Formula, Case, Theory, Remark, Core-level N 1s binding-energy shift (relative to the same atom without the defect) [eV]
amorphous HfO2 and amorphous SiO2 between TiN(001) electrodes with 1.7 more O per nm², N atom (bonded to 6 Ti at 2.09 to 2.13 Å; 3.0 Å from the defect's centre; 2.1 Å into the electrode from the electrode's outer plane against the amorphous HfO2) at O on N's site (4.2 Å into the electrode from the electrode's outer plane against the amorphous HfO2) in a stack, r²SCAN ΔSCF, atoms' shifts narrowly missed their lab check; one small model of the interface, 0.10